DFT results

vacant O site near the boundary between non-crystalline HfO2 and non-crystalline Al2O3, 3.0 Å into the amorphous Al2O3 from interface 1, at a site bonded to 3 Al | TASK (remark: one site in one model; a metastable level in HSE06; not converged with the cell's size; a lower structure may be missing; the same calculation in HSE06 missed its lab check) | transition level above valence band of amorphous HfO2 (+2/+1): 4.37 eV
V_O+H+F near the interface of amorphous HfO2 on amorphous SiO2, 0.3 Å into the amorphous HfO2 from interface 1 | DFT-r2SCAN (remark: one site in one model; the same calculation in HSE06 missed its lab check) | transition level above valence band of amorphous HfO2 (+2/0): 2.11 eV
hydrogen interstitial close to the amorphous La2O3/amorphous HfO2 interface, 5.3 Å into the amorphous La2O3 from interface 2, bonded to 1 La + 1 O at charge +1, bonded to 3 La at charge -1 | DFT-HSE06 (remark: one site in one model; a metastable level; includes a wider rearrangement of the stack; the H stays a proton, with its electrons on the stack's own atoms; this method missed its lab check) | transition level above valence band of amorphous HfO2 (0/-1): 2.64 eV | transition level below conduction band of amorphous HfO2 (0/-1): 2.92 eV
N_O point defect close to the interface of amorphous HfO2 on amorphous In3GaZn2O8, 0.5 Å into the amorphous HfO2 from interface 1, at a site bonded to 2 Hf + 1 In + 1 Zn | DFT-HSE06 (remark: one site in one model; includes a wider rearrangement of the stack; not converged with the cell's size; this method missed its lab check) | transition level above valence band of amorphous HfO2 (+4/-1): 1.82 eV | transition level below conduction band of amorphous HfO2 (+4/-1): 3.74 eV
Ga vacancy near the HfO2/GaN(0001) interface, 4.2 Å into the GaN from interface 2, the N face, (000-1), of GaN against HfO2, at a site bonded to 4 N | DFT-HSE06 (remark: one site in one model; a metastable level; the defect moves or rebonds away from this site; this method missed its lab check) | transition level above valence band of amorphous HfO2 (+1/0): 1.64 eV | transition level below conduction band of amorphous HfO2 (+1/0): 3.92 eV